## SnAlS$_{2}$ (I4/mcm), (100)-oriented surface, 7.8 Å film
hybrid DFT (HSE06) results
E$_{vac}$ − E$_{F}$: 3.6 eV

## Pd$_{2}$TeSe$_{6}$ (P$\bar{3}$1m), (0001)-oriented surface, 19.4 Å film
hybrid DFT (HSE06) results
remark: doubtful: this k-mesh is coarse for a metal
E$_{vac}$ − E$_{F}$: 5.2 eV

## Ga$_{5}$CoIr$_{6}$ (Immm), (001)-oriented surface, 6.4 Å film
DFT (r2SCAN) results
remark: doubtful
E$_{vac}$ − E$_{F}$: 5.0 eV

## In$_{2}$Zn$_{2}$YLa (P$\bar{3}$m1), (11$\bar{2}$0)-oriented surface, 9.3 Å film
vdW-DF3-opt2 results
E$_{vac}$ − E$_{F}$: 3.9 eV

## MgYPdAg (F-43m), (110) surface, 16.8 Å film
r²SCAN+D3(BJ) results
E$_{vac}$ − E$_{F}$: 3.4 eV

## Cu$_{2}$Pt$_{3}$ (P4/m), (110)-oriented surface, 12.9 Å film
hybrid DFT (HSE06) results
E$_{vac}$ − E$_{F}$: 4.9 eV

## AlPtCa (Pnma), (100)-oriented surface, 7.1 Å film
DFT (PBEsol) results
E$_{vac}$ − E$_{F}$: 4.2 eV

## Ba2SrCa (F-43m), (110) surface, 16.6 Å film
DFT-LDA results
E$_{vac}$ − E$_{F}$: 2.7 eV

## GeSeTe (C2/m), ultrathin sheet, 2 layers
DFT-LDA results
E$_{vac}$ − E$_{F}$: 4.9 eV

## Fr2NbBr6 (Fm-3m), (111) surface, 12.4 Å film
DFT (PBEsol) results
E$_{vac}$ − E$_{F}$: 3.9 eV

## Ti4WGe3 (I4/mcm), (101) surface, 11.3 Å film
DFT (PBEsol) results
E$_{vac}$ − E$_{F}$: 4.0 eV

## Ti5Fe4Rh (P4/mmm), (110) surface, 6.2 Å film
DFT (r2SCAN) results
remark: doubtful
E$_{vac}$ − E$_{F}$: 4.4 eV

## AuPdLaCa (F$\bar{4}$3m), (110)-oriented surface, 12.7 Å film
DFT (r2SCAN) results
E$_{vac}$ − E$_{F}$: 2.7 eV

## CuPt (Pmc2$_{1}$), (110)-oriented surface, 11.4 Å film
optPBE-vdW results
E$_{vac}$ − E$_{F}$: 5.2 eV

## PdRuP (F$\bar{4}$3m), (110)-oriented surface, 5.9 Å film
hybrid DFT (HSE06) results
E$_{vac}$ − E$_{F}$: 5.0 eV

## Ag$_{2}$PdY$_{3}$ (P4/mmm), (110)-oriented surface, 10.0 Å film
DFT (PBEsol) results
E$_{vac}$ − E$_{F}$: 3.3 eV